When the (110) surface of Hf2MnCo (space group P4/mmm) (8.8 Å film) is calculated with GGA-PBEsol (remark: doubtful), the mean nearest-neighbor separation is 2.590 angstrom, the slab thickness between the outermost nuclei is 6.596 angstrom and the minimum nearest-neighbour distance is 2.528 angstrom.

When a sheet of δ-GaSe (space group P63mc) (2 layers) is calculated with PBE+D3(BJ), the mean nearest-neighbor separation is 2.468 angstrom, the z_max − z_min of the atomic positions is 12.79 angstrom and the mean interlayer spacing ⟨d⟩ is 7.961 angstrom.

When AlPO4(001) surface (space group P21) (4.5 Å thick film) is calculated with GGA-PBE, the mean nearest-neighbor separation is 1.585 angstrom, the slab thickness between the outermost nuclei is 2.430 angstrom and the minimum nearest-neighbour distance is 1.540 angstrom.

When the (100) surface of LaSiGeTaO8 (space group I-4m2) (6.9 Å film) is calculated with r²SCAN, the mean nearest-neighbor separation is 1.774 angstrom, the slab thickness between the outermost nuclei is 5.938 angstrom and the minimum nearest-neighbour distance is 1.656 angstrom.

When ordered Sc0.5Al0.5N(010) surface (space group Pna21) (13.7 Å thick film) is calculated with r²SCAN, the mean nearest-neighbor separation is 1.908 angstrom, the slab thickness between the outermost nuclei is 11.96 angstrom and the minimum nearest-neighbour distance is 1.799 angstrom.

We ran GGA-PBEsol on CoNi2Cu(110) surface (space group Pmm2) (8.0 Å thick film) and found that its mean nearest-neighbor separation is 2.398 angstrom, its slab thickness between the outermost nuclei is 6.182 angstrom and its minimum nearest-neighbour distance is 2.348 angstrom.

We ran GGA-PBE on the (100) surface of SrPd2As2 (space group P4/nmm) (9.0 Å film) and found that its mean nearest-neighbor separation is 2.655 angstrom, its slab thickness between the outermost nuclei is 7.161 angstrom and its minimum nearest-neighbour distance is 2.481 angstrom.

We ran GGA-PBE on the (11-20) surface of RuNi (space group R-3m) (6.6 Å film) and found that its mean nearest-neighbor separation is 2.487 angstrom, its slab thickness between the outermost nuclei is 4.994 angstrom and its minimum nearest-neighbour distance is 2.459 angstrom.

When a sheet of MnBi2Se2Te2 (space group R3m) (N = 2 layers) is calculated with rev-vdW-DF2, the mean nearest-neighbor separation is 2.885 angstrom, the z_max − z_min of the atomic positions is 23.80 angstrom and the mean interlayer spacing ⟨d⟩ is 13.30 angstrom.

We ran GGA-PBEsol on VMnC(100) surface (space group I-4m2) (7.9 Å thick film) (remark: doubtful) and found that its mean nearest-neighbor separation is 1.915 angstrom, its slab thickness between the outermost nuclei is 6.329 angstrom and its minimum nearest-neighbour distance is 1.826 angstrom.

We ran GGA-PBE on InGaNAs(11-20) surface (space group P3m1) (5.6 Å thick film) and found that its mean nearest-neighbor separation is 2.172 angstrom, its slab thickness between the outermost nuclei is 4.786 angstrom and its minimum nearest-neighbour distance is 1.913 angstrom.

When the (11-20) surface of Al2CS (space group R3m) (10.4 Å film) is calculated with GGA-PBE, the mean nearest-neighbor separation is 2.019 angstrom, the slab thickness between the outermost nuclei is 9.164 angstrom and the minimum nearest-neighbour distance is 1.848 angstrom.

When KYS2(11-20) surface (space group R-3m) (6.1 Å thick film) is calculated with GGA-PBE, the mean nearest-neighbor separation is 2.780 angstrom, the slab thickness between the outermost nuclei is 4.534 angstrom and the minimum nearest-neighbour distance is 2.591 angstrom.

When the (001) surface of LiNbO3 (space group C2/c) (14.7 Å film) is calculated with r²SCAN, the mean nearest-neighbor separation is 1.882 angstrom, the slab thickness between the outermost nuclei is 16.04 angstrom and the minimum nearest-neighbour distance is 1.745 angstrom.

We ran GGA-PBEsol on the (010) surface of Ti2CN (space group C2/m) (4.5 Å film) and found that its mean nearest-neighbor separation is 2.064 angstrom, its slab thickness between the outermost nuclei is 3.103 angstrom and its minimum nearest-neighbour distance is 2.013 angstrom.

When NbAs2(100) surface (space group C2/m) (12.2 Å thick film) is calculated with GGA-PBEsol, the mean nearest-neighbor separation is 2.611 angstrom, the slab thickness between the outermost nuclei is 10.47 angstrom and the minimum nearest-neighbour distance is 2.535 angstrom.

When rocksalt CdSe(110) surface (8.0 Å thick film) is calculated with GGA-PBEsol, the mean nearest-neighbor separation is 2.653 angstrom, the slab thickness between the outermost nuclei is 6.215 angstrom and the minimum nearest-neighbour distance is 2.645 angstrom.

We ran GGA-PBE on K(111) surface (space group Im-3m) (13.6 Å thick film) and found that its mean nearest-neighbor separation is 4.454 angstrom, its slab thickness between the outermost nuclei is 11.76 angstrom and its minimum nearest-neighbour distance is 4.441 angstrom.

When ordered Ga0.5Al0.5N(11-20) surface (space group R3m) (4.7 Å thick film) is calculated with GGA-PBE, the mean nearest-neighbor separation is 1.846 angstrom, the slab thickness between the outermost nuclei is 3.308 angstrom and the minimum nearest-neighbour distance is 1.805 angstrom.

When Mg2Cu(010) surface (space group Fddd) (4.5 Å thick film) is calculated with r²SCAN, the mean nearest-neighbor separation is 2.526 angstrom, the slab thickness between the outermost nuclei is 3.409 angstrom and the minimum nearest-neighbour distance is 2.378 angstrom.

We ran GGA-PBEsol on NaBi(110) surface (space group P4/mmm) (14.4 Å thick film) and found that its mean nearest-neighbor separation is 3.265 angstrom, its slab thickness between the outermost nuclei is 12.49 angstrom and its minimum nearest-neighbour distance is 3.165 angstrom.

When LaFeSi(100) surface (space group P4/nmm) (8.1 Å thick film) is calculated with GGA-PBEsol, the mean nearest-neighbor separation is 2.431 angstrom, the slab thickness between the outermost nuclei is 6.560 angstrom and the minimum nearest-neighbour distance is 2.253 angstrom.

When a sheet of SnSSe (space group Cm) (number of layers: 1) is calculated with PBE+D3(BJ), the mean nearest-neighbor separation is 2.623 angstrom, the z_max − z_min of the atomic positions is 3.253 angstrom, the lattice constant a is 3.743 angstrom and the length of lattice vector b is 19.40 angstrom.

We ran r²SCAN on Cs2SiF6(110) surface (space group Fm-3m) (6.3 Å thick film) and found that its mean nearest-neighbor separation is 1.991 angstrom, its slab thickness between the outermost nuclei is 5.165 angstrom and its minimum nearest-neighbour distance is 1.679 angstrom.